LDA predicts that a (100) slab of SnIn2ZnSb4 in #121 (12.8-Å-thick slab) has an ionization energy of 4.9 eV.
r2SCAN gives a (001) slab of ordered YAs0.2Sb0.8 in #139 (15.1-Å-thick slab) an average DOS within approximately ±0.2 eV of the Fermi level of 0.102 states/eV per atom.
r2SCAN predicts that a (001) film of Sr2NF (about 13 Å thick, with H for the outermost F) has a CBM depth below vacuum of 1.1 eV.
r2SCAN+D3(BJ)-ATM+SOC predicts that Sc4TiSb5 in I4/mmm (remark: doubtful: it includes the strain energy of another functional's geometry) has an E_f of -1.0 eV atom⁻¹.
r2SCAN+rVV10 gives a bromine dopant on a sulfur site in Sc3Te2S2 in #2 (sublattice concentration 1/10) an average DOS within approximately ±0.4 eV of the Fermi level of 0.373 states/eV per atom.
PBEsol predicts that a (010) film of YPtAg (about 14 Å thick (on the ordered crystal's own axes), with Nd for the outermost Y) has a ⟨d_NN⟩ of 2.809 angstrom, a thickness between the outermost atoms of 13.00 angstrom and a d_NN between a substituted site and the rest of the film of 2.838 angstrom.
r2SCAN gives the (110) surface of CsRbTe3 in Cmc21 (13.7 Å film) a CBM depth below vacuum of 3.0 eV.
SevenNet-0 (machine-learned potential) predicts that a neutral In-on-Au antisite (10-fold site) in Au4In2Sb in P21/m (28-atom cell, from the pure elements) has an E_f of 0.1 eV.
HSE06 gives a strontium dopant on a ruthenium site in rutile-type ruthenia (sublattice concentration 1/8) an average DOS within approximately ±0.4 eV of the Fermi level of 0.324 states/eV per atom.
MN15 gives a zinc dopant on a magnesium site in MgRb3H5 in #140 (sublattice concentration 1/4) a calculated largest energy gap near the Fermi level of 5.300 eV and a calculated energy gap between occupied and unoccupied states of 5.300 eV.
PBEsol gives GaNi2Hf2Sb in #122 an electron effective mass m* of 0.52 m0.
PBEsol predicts that a gallium dopant on an aluminum site (next to 6 Ag and 4 Al) in Al5Ag7Y in #5 (sublattice concentration 1/10) has an average DOS within approximately ±0.4 eV of the Fermi level of 0.292 states/eV per atom.
r2SCAN predicts that Zn4Ni2Sc5Y in #12 has a D_calc of 5.308 g/cc, a ⟨d_NN⟩ of 2.788 angstrom, a cell parameter a of 9.377 angstrom, a unit-cell edge length b of 6.568 angstrom, a c of 7.419 angstrom and a lattice parameter β (conventional cell) of 108.5 degrees.
HISS predicts that a (11-20) slab of AlMo2C in #160 (6.0-Å-thick slab) has an average DOS within approximately ±0.2 eV of the Fermi level of 0.527 states/eV per atom.
r2SCAN+rVV10 gives a neutral sulfur monovacancy (site 1 of 4) in SnCoLi2S4 in #7 (supercell size: 32 atoms) a calculated largest energy gap near the Fermi level of 1.306 eV and a calculated energy gap between occupied and unoccupied states of 1.306 eV. In experiments on undoped SnCoLi2S4 (monoclinic, Pc), the band gap is 2.42 eV.
PBEsol predicts that a neutral arsenic monovacancy (site 1 of 3) in Al6GaP4As3 in #160 (supercell size: 42 atoms) (remark: doubtful: the moment doesn't fit the electron count, so bands are partly filled on this k-mesh) has a total magnetization of the cell of 0.752 μ_B and a maximum spin magnetic moment on a single atom of 0.092 μ_B.